Simulation summary

Within PBE+D3(BJ), Se-site P (next to 3 Mo) in W$_3$MoS$_4$Se$_4$ (P-6m2) (1 in 12) is found to have a substitutional energy of 1.28 eV.